Computed values

Crystal  Method  Remark  Result
In0.8125Al0.1875As0.5P0.5–In0.9375Ga0.0625P heterointerface, strained to InP (001)  HSE06 + spin-orbit coupling  -  conduction-band offset (second layer minus the first layer) -0.025 eV; valence-band offset (first layer minus the second layer) 0.144 eV; calculated band gap of the first layer 1.245 eV; calculated band gap of the second layer 1.365 eV
InAs0.0625P0.9375–In0.875Al0.125As0.5625P0.4375 heterointerface, strained to InP (001)  HSE06 + spin-orbit coupling  -  conduction-band offset (second layer minus the first layer) -0.060 eV; valence-band offset (first layer minus the second layer) -0.214 eV; calculated band gap of the first layer 1.309 eV; calculated band gap of the second layer 1.036 eV
PbHf0.25Sn0.75O3–KTa0.25Nb0.75O3 heterointerface, strained to KTa0.25Nb0.75O3 (001)  a dielectric-dependent hybrid + spin-orbit coupling  this method failed a lab check: barrier for electrons  conduction-band offset (second layer minus the first layer) -0.834 eV
InAs0.625P0.375–InP0.875Sb0.125 heterointerface, strained to InP (001)  HSE06 + spin-orbit coupling  -  conduction-band offset (second layer minus the first layer) 0.188 eV; valence-band offset (first layer minus the second layer) 0.040 eV; calculated band gap of the first layer 0.697 eV; calculated band gap of the second layer 0.925 eV
Si0.625Ge0.375–Si0.9375Sn0.0625 heterointerface, strained to Si0.75Ge0.25 (001)  HSE06 + spin-orbit coupling  -  conduction-band offset (second layer minus the first layer) -0.147 eV; valence-band offset (first layer minus the second layer) 0.139 eV; calculated band gap of the first layer 0.976 eV; calculated band gap of the second layer 0.967 eV
Si0.78125Ge0.21875/Si0.375Ge0.625 on Si(110)  HSE06 + spin-orbit coupling  -  conduction-band offset (second layer minus the first layer) 0.074 eV; valence-band offset (first layer minus the second layer) -0.437 eV; calculated band gap of the first layer 0.938 eV; calculated band gap of the second layer 0.575 eV
Al0.0625Ga0.9375As0.5P0.0625Sb0.4375–MgS0.0625Se0.9375 heterointerface, strained to InP (110)  HSE06 + spin-orbit coupling  this method failed a lab check: barrier for electrons  conduction-band offset (second layer minus the first layer) 0.437 eV
In0.8125Ga0.1875As–Al0.375Ga0.625As0.1875Sb0.8125 heterointerface, strained to InAs (110)  HSE06 + spin-orbit coupling  -  conduction-band offset (second layer minus the first layer) 1.083 eV; valence-band offset (first layer minus the second layer) -0.351 eV; calculated band gap of the first layer 0.213 eV; calculated band gap of the second layer 0.945 eV
ZnS0.0625Se0.9375–Cd0.0625Mg0.9375S heterointerface, strained to GaAs (001)  HSE06 + spin-orbit coupling  -  conduction-band offset (second layer minus the first layer) 0.442 eV; valence-band offset (first layer minus the second layer) 1.505 eV; calculated band gap of the first layer 2.340 eV; calculated band gap of the second layer 4.288 eV
CaZr0.75Ti0.25O3–LaAl0.75In0.25O3 heterointerface, strained to LaAl0.75In0.25O3 (001)  a dielectric-dependent hybrid + spin-orbit coupling  this method failed a lab check: barrier for electrons  conduction-band offset (second layer minus the first layer) 1.262 eV
In0.9375Al0.0625P–In0.75Al0.25As0.75P0.25 heterointerface, strained to GaAs0.4375Sb0.5625 (110)  HSE06 + spin-orbit coupling  -  conduction-band offset (second layer minus the first layer) -0.036 eV; valence-band offset (first layer minus the second layer) -0.259 eV; calculated band gap of the first layer 1.407 eV; calculated band gap of the second layer 1.112 eV
strontium zirconate–lead hafnate heterointerface, strained to SrSnO3 (001)  a dielectric-dependent hybrid + spin-orbit coupling  this method failed a lab check: barrier for electrons  conduction-band offset (second layer minus the first layer) -1.128 eV